With AMSET (on r2SCAN's bands), we obtain for SnSe<sub>2</sub> [P2<sub>1</sub>/c, no. 14] a mobility of electrons in the photodiode of 81.9 cm²/(V s) and a mobility of holes in the photodiode of 2.6 cm²/(V s).
Calculations on BiAuBa<sub>2</sub> [Fm-3m, no. 225] with AMSET (on HSE06's bands) yield a mobility of electrons in the photodiode of 367.1 cm²/(V s) and a mobility of holes in the photodiode of 266.5 cm²/(V s).
With AMSET (on r2SCAN's bands), we obtain for SrBiO3 [P21/c] (wavelength: 580, thickness: 500, diameter: 5, bias: 0, gap: G0W0, bands: semilocal) a mobility of electrons in the photodiode of 70.5 cm²/(V s) and a mobility of holes in the photodiode of 17.6 cm²/(V s).
Calculations on cubic perovskite PaKO<sub>3</sub> with AMSET (on r2SCAN's bands) yield a mobility of electrons in the photodiode of 1.8 cm²/(V s) and a mobility of holes in the photodiode of 40.1 cm²/(V s).